second intermediate in the aqueous oxidation of the Ge-Ge bond of GeH2(OH)-GeH3 (a cluster model of germanium) by H2O2 with HCl, 3 further explicit waters, etchant at 1 mol/L, its parts already together, multistep oxidation; at this point: adduct
functional: ωB97M-V/SMD//B3LYP-D4
bond order (Wiberg) of the Ge–Ge linkage to the departing fragment: 0.97
intrinsic atomic orbital partial charge on the central germanium atom: 0.65 e
IAO charge on the leaving Ge: 0.26 e

first transition state in the aqueous cleavage of the Ge-Ge bond of GeH2(GeH3)-GeH3 (a cluster model of germanium) by OH⁻, no further explicit waters, etchant at 1 mol/L, associative path; at this point: Ge-O forms
functional: ωB97M-V/SMD//B3LYP-D4
bond order (Wiberg) of the Ge–Ge linkage to the departing fragment: 0.96
intrinsic atomic orbital partial charge on the central germanium atom: 0.36 e
IAO charge on the leaving Ge: 0.25 e
WBI(Ge–O, forming): 0.28

transition state in the aqueous oxidation of the Ge-Ge bond of GeH3-GeH3 (a cluster model of germanium) by peracetic acid with HF, 3 further explicit waters, etchant at 1 mol/L, its parts already together, one-step oxidation; at this point: 2 Ge-O bonds form, Ge-Ge breaks, O-O breaks and H transfer
functional: ωB97M-V/SMD//B3LYP-D4
remark: probably too high, as this functional overestimates saddles with a long O-O bond
bond order (Wiberg) of the Ge–Ge linkage to the departing fragment: 0.70
intrinsic atomic orbital partial charge on the central germanium atom: 0.39 e
IAO charge on the leaving Ge: 0.36 e
WBI(Ge–O, forming): 0.24

intermediate in the aqueous oxidation of the Ge-Ge bond of Ge(GeH3)(OH)F-GeH3 (a cluster model of germanium) by H2O2, 3 further explicit waters, etchant at 1 mol/L, multistep oxidation; at this point: adduct
functional: ωB97M-V/SMD//B3LYP-D4
bond order (Wiberg) of the Ge–Ge linkage to the departing fragment: 0.91
intrinsic atomic orbital partial charge on the central germanium atom: 0.96 e
IAO charge on the leaving Ge: 0.24 e

the intermediate in the aqueous oxidation of the Ge-Ge bond of Ge(GeH3)(OH)F-GeH3 (a cluster model of germanium) by HO2⁻, 3 further explicit waters, etchant at 1 mol/L, multistep oxidation; at this point: adduct
functional: ωB97M-V/SMD//B3LYP-D4
bond order (Wiberg) of the Ge–Ge linkage to the departing fragment: 0.91
intrinsic atomic orbital partial charge on the central germanium atom: 0.96 e
IAO charge on the leaving Ge: 0.23 e